Calculated properties

| Compound | Case | Method | Remark | Transition-state energy relative to the adsorbed state [eV] |
|---|---|---|---|---|
| TiN (100), bare | reaction [C4H9S]* + Y(MeCp)3 → MeCp* + [C4H9S]Y(MeCp)2 (Y(MeCp)3 = tris(methylcyclopentadienyl)yttrium) at a full inhibitor layer of butanethiol (bound by BuSH → C4H9S* + ½ H2; 5.6 per nm²), cell footprint 1.78 nm² | r2SCAN+rVV10 | not checked against measurements; an inhibitor lifts off the surface, over an unknown barrier; from a constrained structure, not a true saddle; its electronic state is in doubt; the reference layer relaxed to a lower form | 5.00 |